Simulation summary

Calculations on the (100) surface of matlockite-type SrFBr (P4/nmm) (6.3 Å film) with r2SCAN yield an E_vac − E_CBM of 1.24 eV.
With PBE, we obtain for the (10-11) surface of rhombohedral Bi (R-3m) (14.8 Å film) an E_surf of 0.33 J/m². Experiment gives Bi (phase not stated) a mean surface energy of 0.55 J/m² (523 K).
Calculations on the (11-20) surface of ZnSiN2 (P3m1) (13.8 Å film) with HSE06@PBE yield a calculated energy gap of 2.30 eV.
Calculations on the (100) surface of CrB-type strontium monosilicide (film thickness 9.6 Å) with PBE+D3(BJ) yield an E_surf of 1.11 J/m².
With PET-OMat-S (machine-learned potential), we obtain for Hf₂Ta₃Nb₃C₈ (Cm) a B0 of 279 GPa.
With LDA, we obtain for the (111) surface of fluorite-type barium chloride (film thickness 12.5 Å) a calculated minimum direct band gap of 5.437 eV.
Calculations on HZO (HfZrO₄) (Pmmn) with PBE yield a volume per atom of 11.3 Å³ per atom.
With vdW-DF-C09, we obtain for rock-salt titanium carbide (Fm3̄m) an electronic density of states near the Fermi level (within about 0.2 eV) of 0.150 states/eV per atom.